Calculated properties

Pd₄HfTe₅Se₅ (P3m1, No. 156), neutral vacancy on the Se sublattice (site 1 of 5), 45 atoms per supercell, pure elements as reference by MACE-MPA-0 (machine-learned potential) (remark: doubtful: it includes the strain energy of another functional's geometry) => formation enthalpy 0.6 eV
CuAu₆V (Pmmm, No. 47), neutral vacancy on the Au sublattice (site 2 of 4), 32 atoms per supercell, pure elements as reference by AM05 (remark: doubtful: it includes the strain energy of another functional's geometry) => formation enthalpy 1.3 eV
Cu₂YCaGe₂ (P3̄m1, No. 164), neutral vacancy on the Cu sublattice, 24 atoms per supercell, pure elements as reference by vdW-DF-C09 (remark: doubtful: it includes the strain energy of another functional's geometry) => formation enthalpy 1.0 eV
Pd2AgS3 (P-3m1), neutral S vacancy, 36-atom cell, from the pure elements by r²SCAN => formation enthalpy 1.6 eV
Mg2ZnO3 (Cmmm), neutral O vacancy (site 2 of 4), 48-atom cell, from the pure elements by MACE-MPA-0 (machine-learned potential) (remark: doubtful) => formation enthalpy 6.0 eV
Ga₂Au₈Mg (P1̄, No. 2), neutral antisite Mg on the Ga sublattice, 33 atoms per supercell, pure elements as reference by HSE (remark: doubtful: it includes the strain energy of another functional's geometry) => formation enthalpy -1.0 eV
NiMgCaGe₂ (I4̄m2, No. 119), neutral vacancy on the Ni sublattice, 25 atoms per supercell, pure elements as reference by HSE (remark: doubtful: it includes the strain energy of another functional's geometry) => formation enthalpy 1.0 eV
Al₄Ag₃MgSr₂ (P4̄m2, No. 115), neutral Ag self-interstitial, 30 atoms per supercell, pure elements as reference by MACE-MPA-0 (machine-learned potential) => formation enthalpy 0.7 eV
ZnCd₅Se₅Te (P3, No. 143), neutral antisite Te on the Cd sublattice (site 3 of 3), 36 atoms per supercell, pure elements as reference by MACE-MPA-0+D3(BJ) (machine-learned potential) => formation enthalpy 2.6 eV
MnAg₃P₂O₈ (P1̄, No. 2), neutral vacancy on the O sublattice (site 4 of 4), 42 atoms per supercell, pure elements as reference by r²SCAN => formation enthalpy 3.9 eV
Ga₄YLa₃ (P4/mmm, No. 123), neutral vacancy on the Y sublattice, 32 atoms per supercell, pure elements as reference by GGA-PBEsol => formation enthalpy 2.1 eV
Cd₄SSe₃ (Amm2, No. 38), neutral Se self-interstitial, 32 atoms per supercell, pure elements as reference by optPBE-vdW (remark: doubtful: it includes the strain energy of another functional's geometry) => formation enthalpy 1.8 eV